Calculations on Cs2Ti2O5 [C2/m] with DFT (r2SCAN) (remark: doubtful) yield a conduction-band effective mass of 3.63 m0. With r2SCAN+SOC, we obtain for rhombohedral BePb4SSe4 [R3m] a conduction-band effective mass of 0.78 m0. Calculations on tetragonal LuScAs2O8 [I-4] with DFT-PBEsol yield a conduction-band effective mass of 0.93 m0. With DFT (LDA), we obtain for AuN2Te [P-1] a conduction-band effective mass of 0.73 m0. With DFT (r2SCAN), we obtain for NiGeO3 [R3c] (remark: not the ground state) a conduction-band effective mass of 0.32 m0. Calculations on trigonal GeGaAsS [P3m1] with r2SCAN+D3(BJ) (remark: doubtful) yield a conduction-band effective mass of 0.28 m0. Calculations on monoclinic SnPtS2Se2 [C2/m] with DFT (LDA) (remark: doubtful: the gap is so narrow that the bands may be inverted) yield a conduction-band effective mass of 0.45 m0. Calculations on rhombohedral AgNa2YCl6 [R3] with DFT (LDA) yield a conduction-band effective mass of 0.97 m0. Calculations on monoclinic GaAlSe3 [Cc] with DFT-PBEsol yield a conduction-band effective mass of 0.17 m0. Calculations on orthorhombic ordered In0.5Ga0.5BAs2 [Amm2] with HISS yield a conduction-band effective mass of 0.24 m0. With mBJ, we obtain for rhombohedral GaBP2 [R3m] a conduction-band effective mass of 0.35 m0. Calculations on tetragonal RbAlSe2 [I4/mcm] with mTASK yield a conduction-band effective mass of 0.45 m0. Calculations on Ag2CdSnTe4 [I-42m] with hybrid DFT (HSE06) yield a conduction-band effective mass of 0.07 m0. With HLE16, we obtain for rhombohedral ordered ZnSn0.5Si0.5O3 [R3] a conduction-band effective mass of 0.34 m0. With optB88-vdW, we obtain for Sr2InSbO6 [C2/m] a conduction-band effective mass of 0.37 m0. Calculations on RbLi2AsBr6 [R-3] with SCAN+rVV10 (remark: doubtful) yield a conduction-band effective mass of 0.95 m0. With r2SCAN+rVV10, we obtain for Cd2SnSiAsSb3 [P1] a conduction-band effective mass of 0.03 m0. With r2SCAN+SOC, we obtain for orthorhombic In2GaBP3Sb [Amm2] (remark: doubtful) a conduction-band effective mass of 0.21 m0. Calculations on KBaSrO6I [R3] with DFT (r2SCAN) yield a conduction-band effective mass of 0.58 m0. With r2SCAN+D3(BJ), we obtain for triclinic CuC2NH2I [P-1] (remark: doubtful) a conduction-band effective mass of 2.00 m0. Calculations on rhombohedral ordered Mg0.25Cd0.75S0.5Se0.5 [R3m] with DFT (r2SCAN) yield a conduction-band effective mass of 0.23 m0. With DFT-PBEsol, we obtain for monoclinic BaSrPdPtH8 [Cm] a conduction-band effective mass of 0.31 m0. Calculations on monoclinic MgTiF6 [C2/m] with DFT (r2SCAN) (remark: doubtful) yield a conduction-band effective mass of 6.34 m0. With hybrid DFT (HSE06), we obtain for trigonal ordered CaHg0.5Zn1.5O3 [P3m1] a conduction-band effective mass of 0.31 m0. Calculations on orthorhombic MgPb2Sn2Te5 [Imm2] with TM (remark: doubtful: the gap is so narrow that the bands may be inverted) yield a conduction-band effective mass of 0.22 m0. Calculations on triclinic ZnAl2SeTe3 [P1] with DFT-PBEsol yield a conduction-band effective mass of 0.21 m0. Calculations on monoclinic AlGa2AsO7 [Cm] with optB88-vdW yield a conduction-band effective mass of 0.33 m0. Calculations on trigonal K3H2Br [P-3m1] with TASK yield a conduction-band effective mass of 0.59 m0. With DFT (r2SCAN), we obtain for MgCu2GeTe4 [I-42m] (remark: doubtful) a conduction-band effective mass of 0.29 m0. With TASK, we obtain for triclinic BiSb3P4O4 [P1] a conduction-band effective mass of 0.37 m0. Calculations on monoclinic Al2Ge2O7 [C2/m] with EV93 yield a conduction-band effective mass of 0.37 m0. Calculations on tetragonal CaZn3O4 [P-4m2] with DFT (r2SCAN) yield a conduction-band effective mass of 0.27 m0.